Simulation summary

When the gas-phase dissociative ionization e⁻ + HNEtMe → NEtMe + H⁺ + 2 e⁻ (parent molecule: ethylmethylamine) is calculated with ωB97M-V//ωB97X-D3(BJ), the thermochemical threshold at 0 K is 17.36 eV.